{"compound": "ScAu2Al", "space_group": "P63/mmc", "method": "DFT-r2SCAN", "average atomic basin volume of scandium from Bader analysis [Å3]": 11.1, "average atomic basin volume of gold from Bader analysis [Å3]": 26.5, "average atomic basin volume of aluminum from Bader analysis [Å3]": 9.0}
{"compound": "MnCaF5", "space_group": "C2/c", "method": "r²SCAN+U", "average atomic basin volume of calcium from Bader analysis [Å3]": 11.9, "average atomic basin volume of manganese from Bader analysis [Å3]": 7.5, "average atomic basin volume of fluorine from Bader analysis [Å3]": 16.2}
{"compound": "Ca3SbP", "space_group": "P21/c", "method": "r²SCAN+rVV10", "average atomic basin volume of calcium from Bader analysis [Å3]": 15.5, "average atomic basin volume of antimony from Bader analysis [Å3]": 55.9, "average atomic basin volume of phosphorus from Bader analysis [Å3]": 37.6}
{"compound": "GeSi64", "space_group": "P-43m", "method": "DFT-r2SCAN", "average atomic basin volume of germanium from Bader analysis [Å3]": 16.0, "average atomic basin volume of silicon from Bader analysis [Å3]": 20.1}
{"compound": "NiAsO4·H2O", "space_group": "C2/c", "method": "r²SCAN+U", "average atomic basin volume of nickel from Bader analysis [Å3]": 7.8, "average atomic basin volume of hydrogen from Bader analysis [Å3]": 1.5, "average atomic basin volume of arsenic from Bader analysis [Å3]": 7.5, "average atomic basin volume of oxygen from Bader analysis [Å3]": 14.2}
{"compound": "C21H14INO2S", "space_group": "P-1", "method": "r²SCAN+rVV10", "average atomic basin volume of carbon from Bader analysis [Å3]": 10.8, "average atomic basin volume of hydrogen from Bader analysis [Å3]": 6.5, "average atomic basin volume of oxygen from Bader analysis [Å3]": 19.6, "average atomic basin volume of nitrogen from Bader analysis [Å3]": 17.0, "average atomic basin volume of sulfur from Bader analysis [Å3]": 6.0, "average atomic basin volume of iodine from Bader analysis [Å3]": 45.4}
{"compound": "MnPbTl2Cl6", "space_group": "P-1", "method": "r²SCAN+U+rVV10", "average atomic basin volume of thallium from Bader analysis [Å3]": 33.1, "average atomic basin volume of lead from Bader analysis [Å3]": 23.3, "average atomic basin volume of manganese from Bader analysis [Å3]": 11.1, "average atomic basin volume of chlorine from Bader analysis [Å3]": 30.5}
{"compound": "IrScLi2O6", "space_group": "P21/c", "method": "DFT-r2SCAN", "average atomic basin volume of lithium from Bader analysis [Å3]": 3.2, "average atomic basin volume of scandium from Bader analysis [Å3]": 8.3, "average atomic basin volume of iridium from Bader analysis [Å3]": 10.0, "average atomic basin volume of oxygen from Bader analysis [Å3]": 12.9}
{"compound": "In2Pd2CaBa", "space_group": "P-3m1", "method": "DFT-r2SCAN", "average atomic basin volume of barium from Bader analysis [Å3]": 30.8, "average atomic basin volume of calcium from Bader analysis [Å3]": 13.4, "average atomic basin volume of palladium from Bader analysis [Å3]": 29.5, "average atomic basin volume of indium from Bader analysis [Å3]": 28.0}
{"compound": "Al3Pd2Rh", "space_group": "P4/mmm", "method": "DFT-r2SCAN", "average atomic basin volume of rhodium from Bader analysis [Å3]": 22.3, "average atomic basin volume of palladium from Bader analysis [Å3]": 21.4, "average atomic basin volume of aluminum from Bader analysis [Å3]": 6.1}
{"compound": "Co3CeNa2F12", "space_group": "R-3m", "method": "r²SCAN+U", "average atomic basin volume of sodium from Bader analysis [Å3]": 9.4, "average atomic basin volume of cerium from Bader analysis [Å3]": 16.0, "average atomic basin volume of cobalt from Bader analysis [Å3]": 11.0, "average atomic basin volume of fluorine from Bader analysis [Å3]": 15.3}
{"compound": "WPuN3", "space_group": "R3c", "method": "DFT-r2SCAN", "average atomic basin volume of plutonium from Bader analysis [Å3]": 17.3, "average atomic basin volume of tungsten from Bader analysis [Å3]": 9.7, "average atomic basin volume of nitrogen from Bader analysis [Å3]": 11.9}
{"compound": "Sc2TiIr3", "space_group": "P4/mmm", "method": "DFT-r2SCAN", "average atomic basin volume of scandium from Bader analysis [Å3]": 9.6, "average atomic basin volume of titanium from Bader analysis [Å3]": 8.6, "average atomic basin volume of iridium from Bader analysis [Å3]": 22.9}
{"compound": "Sn3InY4", "space_group": "Pmm2", "method": "DFT-r2SCAN", "average atomic basin volume of yttrium from Bader analysis [Å3]": 18.5, "average atomic basin volume of indium from Bader analysis [Å3]": 35.4, "average atomic basin volume of tin from Bader analysis [Å3]": 37.5}
{"compound": "SnLa12Ge5", "space_group": "Immm", "method": "DFT-r2SCAN", "average atomic basin volume of lanthanum from Bader analysis [Å3]": 29.9, "average atomic basin volume of tin from Bader analysis [Å3]": 47.0, "average atomic basin volume of germanium from Bader analysis [Å3]": 31.3}
{"compound": "MgK6Te4", "space_group": "P63mc", "method": "r²SCAN+rVV10", "average atomic basin volume of potassium from Bader analysis [Å3]": 24.1, "average atomic basin volume of magnesium from Bader analysis [Å3]": 7.5, "average atomic basin volume of tellurium from Bader analysis [Å3]": 64.7}
{"compound": "VAg2RbS4", "space_group": "Ama2", "method": "r²SCAN+rVV10", "average atomic basin volume of rubidium from Bader analysis [Å3]": 29.4, "average atomic basin volume of silver from Bader analysis [Å3]": 21.5, "average atomic basin volume of vanadium from Bader analysis [Å3]": 9.4, "average atomic basin volume of sulfur from Bader analysis [Å3]": 30.3}
{"compound": "potassium chromite", "space_group": "R-3m", "method": "r²SCAN+U", "average atomic basin volume of potassium from Bader analysis [Å3]": 15.4, "average atomic basin volume of chromium from Bader analysis [Å3]": 8.1, "average atomic basin volume of oxygen from Bader analysis [Å3]": 12.3}
{"compound": "SnGa2Y2", "space_group": "P4/mbm", "method": "DFT-r2SCAN", "average atomic basin volume of yttrium from Bader analysis [Å3]": 17.2, "average atomic basin volume of gallium from Bader analysis [Å3]": 24.4, "average atomic basin volume of tin from Bader analysis [Å3]": 31.1}
{"compound": "Sc2Si", "space_group": "P4/nmm", "method": "DFT-r2SCAN", "average atomic basin volume of scandium from Bader analysis [Å3]": 13.0, "average atomic basin volume of silicon from Bader analysis [Å3]": 33.0}
{"compound": "IrCuTe4", "space_group": "C2/m", "method": "r²SCAN+rVV10", "average atomic basin volume of copper from Bader analysis [Å3]": 14.4, "average atomic basin volume of iridium from Bader analysis [Å3]": 20.2, "average atomic basin volume of tellurium from Bader analysis [Å3]": 27.8}
{"compound": "C14H15N3S", "space_group": "P-1", "method": "r²SCAN+rVV10", "average atomic basin volume of carbon from Bader analysis [Å3]": 10.1, "average atomic basin volume of hydrogen from Bader analysis [Å3]": 6.2, "average atomic basin volume of nitrogen from Bader analysis [Å3]": 13.6, "average atomic basin volume of sulfur from Bader analysis [Å3]": 31.8}
{"compound": "SnGaMg6", "space_group": "P4/mmm", "method": "DFT-r2SCAN", "average atomic basin volume of magnesium from Bader analysis [Å3]": 10.1, "average atomic basin volume of gallium from Bader analysis [Å3]": 53.8, "average atomic basin volume of tin from Bader analysis [Å3]": 55.3}
{"compound": "Al3Dy", "space_group": "R-3m", "method": "DFT-r2SCAN", "average atomic basin volume of dysprosium from Bader analysis [Å3]": 17.5, "average atomic basin volume of aluminum from Bader analysis [Å3]": 19.7}